DFT results

- monoclinic indium gallium zinc oxide in P2/m, #10, native O interstitial, no cation disorder, lowest-energy defect geometry at each charge: HSE06 hybrid DFT (remark: the supercell may bias an open shell's anisotropy; not checked against measurements) change in defect formation energy at -1.5% volumetric strain under hydrostatic deformation, charge state +1, Fermi level at the VBM 237 meV, change in defect formation energy at +1.5% volumetric strain under hydrostatic deformation, charge state +1, Fermi level at the VBM -232 meV, E_form(ε_biax = -2%) − E_form(ε_biax = 0), (001) plane, q = +1, E_F = E_V -190 meV, E_form(ε_biax = +2%) − E_form(ε_biax = 0), (001) plane, q = +1, E_F = E_V 178 meV, strain-induced shift in formation energy for charge state q = +1 with E_F at the valence band maximum, uniaxial stress along [100], ε = -1% -5 meV, strain-induced shift in formation energy for charge state q = +1 with E_F at the valence band maximum, uniaxial stress along [100], ε = +1% 4 meV
- aqueous half-reaction [Cu(C2H3N)(H2O)5]²⁺ + e⁻ ⇌ [Cu(C2H3N)(H2O)3]⁺ + 2 H2O, ligand, in any protonation state: acetonitrile: PBE0-D3(BJ)/SMD//B3LYP-D4 with no outer waters and a literature proton hydration energy (remark: the same calculation in ωB97M-V/SMD missed its lab check; the method's mean absolute error on like measurements is 0.38 V) standard half-cell reduction potential versus SHE 0.83 V